DFT results

Crystal; Functional; Remark; Energy at the lower step edge relative to the terrace [eV]
single adatom of Ru at a step of type A (square microfacet) on Ru(0001), its edge row having Mn in every third site; r2SCAN+rVV10; the added element's arrangement is assumed; -1.121